{"compound": "NaAg2MgZnGa3S8(021)", "space_group": "P2, monoclinic", "method": "r²SCAN", "surface energy σ [J/m^2]": 0.5}
{"compound": "AgSO3(10-10)", "space_group": "P321, trigonal", "method": "r²SCAN+rVV10", "surface energy σ [J/m^2]": 0.4}
{"compound": "Ag3Sn5P6(111)", "space_group": "I-43m, cubic", "method": "r²SCAN", "remark": "may be polar", "surface energy σ [J/m^2]": 0.7}
{"compound": "TlDyTe2(10-14)", "space_group": "R-3m, rhombohedral", "method": "r²SCAN+rVV10", "surface energy σ [J/m^2]": 0.4}
{"compound": "CdAl2SiP4", "space_group": "Pc", "system": "(110) surface", "method": "r²SCAN+rVV10", "surface energy σ [J/m^2]": 0.9}
{"compound": "CsFeSiO4(100)", "space_group": "Pna21, orthorhombic", "method": "r²SCAN+U", "surface energy σ [J/m^2]": 0.5}
{"compound": "ThNi2Si2(001)", "space_group": "I4/mmm, tetragonal", "system": "NM calculation", "method": "r²SCAN", "surface energy σ [J/m^2]": 1.9}
{"compound": "Ba3HfSnSe4S3(11-20)", "space_group": "P63, hexagonal", "method": "r²SCAN+rVV10", "surface energy σ [J/m^2]": 0.5}
{"compound": "Ba3TiO5(100)", "space_group": "P4/ncc, tetragonal", "method": "r²SCAN", "surface energy σ [J/m^2]": 0.7}
{"compound": "Sc4SiS2(023)", "space_group": "Cmcm, orthorhombic", "method": "r²SCAN", "surface energy σ [J/m^2]": 1.1}
{"compound": "La2Ni2S", "space_group": "R-3m", "system": "(0001) surface, no spin", "method": "PBEsol", "surface energy σ [J/m^2]": 1.1}
{"compound": "LiCa2IBr2ClF(001)", "space_group": "P-1, triclinic", "method": "r²SCAN+rVV10", "surface energy σ [J/m^2]": 0.1}